According to PBE, Ta3AlSi2C5 [Cm] (remark: doubtful: it includes the strain energy of another functional's geometry) has a mixing enthalpy with respect to Cm Ta3Si3C5 and Cm Ta3Al3C5 of 65.99 meV/atom.